* amorphous SiO2 with 4.1 OH per nm², band of the umbrella of CH3 bonded to N (2 modes per cell) at the reacting site before the step O-H* + (O)2Hf(NEtMe)2* → (O)3Hf(NEtMe)* + HNEtMe (earlier: Hf(NEtMe)4 binds at O-H and loses NEtMe as HNEtMe, then the grafted group loses NEtMe as HNEtMe to another O-H), 1.5 nm² cell: PBEsol (remark: not checked against measurements; one small patch, and a learned potential made the glass; rough, from few k-points) IR intensity per cell summed over both in-plane directions 9.5 km/mol